Calculated properties

With BEEF-vdW, we obtain for a thin film exposing the (001) face of Au<sub>4</sub>Cu<sub>2</sub>Zn<sub>3</sub> intermetallic (thickness ≈ 12 Å, indices referred to the ordered cell) an electronic density of states near the Fermi level (within about 0.2 eV) of 0.260 states/eV per atom. Calculations on a (100) film of Ti2Pd2In (about 11 Å thick (on the ordered crystal's own axes)) with r2SCAN (remark: doubtful: the cells may be in different spin or electronic states, so their differences needn't come from the stated change) yield an electronic density of states near the Fermi level (within about 0.2 eV) of 1.059 states/eV per atom. With HSE06, we obtain for the (101) face of Ru<sub>2</sub>CoAl<sub>3</sub> intermetallic (P4/mmm) (film thickness 13.9 Å) (remark: doubtful: the cells may be in different spin or electronic states, so their differences needn't come from the stated change) an electronic density of states near the Fermi level (within about 0.2 eV) of 0.371 states/eV per atom. With r2SCAN, we obtain for Sr substituting for Y in YSc2In3N6 (P4/mmm) (1 in 4) (remark: doubtful: the moment doesn't fit the electron count, so bands are partly filled on this k-mesh) a total spin moment m<sub>s</sub> of the cell of 0.538 μB and a largest single-site spin moment (m<sub>max</sub>) of 0.061 μB. Calculations on the neutral point defect Bi<sub>i</sub> in palladium bismuth sulfide Pd<sub>3</sub>Bi<sub>2</sub>S<sub>2</sub> (I2<sub>1</sub>3) (28-site supercell) with HSE06 yield an electronic density of states near the Fermi level (within about 0.4 eV) of 0.274 states/eV per atom. Calculations on a neutral Fe vacancy in Fe2ZrO5 (Cmcm) (48-atom cell) with r2SCAN yield a total spin moment m<sub>s</sub> of the cell of 2 μB and a largest single-site spin moment (m<sub>max</sub>) of 4.005 μB. With rev-vdW-DF2, we obtain for the (100) face of CaAg<sub>2</sub>GeS<sub>4</sub> (I222) (film thickness 13.5 Å) an E<sub>vac</sub> − E<sub>VBM</sub> of 5.82 eV. Calculations on the neutral point defect Ni<sub>Co</sub> (next to 8 Co, 1 Fe and 3 Ni) in FeCo<sub>8</sub>Ni<sub>3</sub> intermetallic (P-31m) (36-atom simulation cell, with respect to the elemental phases) with PET-OMat-S (machine-learned potential) yield an E<sub>f</sub> of -0.04 eV.